DFT results

Task: estimate the rev-vdW-DF2 result for Cu(111) with adsorbed cyclo-CCHCHCHCH.
Answer: shortest C–Cu bond length between adsorbate and surface 1.98 angstrom, largest C-C bond length inside the adsorbate 1.46 angstrom and d_C–H of the adsorbed species 1.09 angstrom